{"formula": "VZrPtS6", "sg": "P3m1", "xc": "GGA-PBEsol", "remark": "doubtful: it includes the strain energy of another functional's geometry", "E_form [eV per atom]": -0.92}
{"formula": "Li3Ga", "sg": "Fm-3m", "xc": "HSE", "E_form [eV per atom]": -0.20}
{"formula": "MnGaF6", "sg": "R-3, no. 148", "xc": "GGA-PBEsol", "E_form [eV per atom]": -2.47}
{"formula": "LaPt3B", "sg": "P4mm, no. 99", "xc": "GGA-PBEsol", "E_form [eV per atom]": -0.89}